At the HSE06 level, Zr on Hf's site next to a vacancy of O in monoclinic HfO2 in P21/c (charge -1, spin 1/2, on the O site with 4 Hf at a mean 2.20 Å, about C1 symmetry, nucleus: Hf with 6 O at 2.05 to 2.25 Å, 3.36 Å from the atom with the most spin) (remark: hardly checked against measurements for such a metal; the orbital term is left out, and may be large; the isotropic part lacks core polarization) shows an isotropic component of the ¹⁷⁷Hf hyperfine tensor of 39.0 MHz and an axial part (A∥ − A$_{iso}$)/2 of the ¹⁷⁷Hf hyperfine tensor of 4.15 MHz.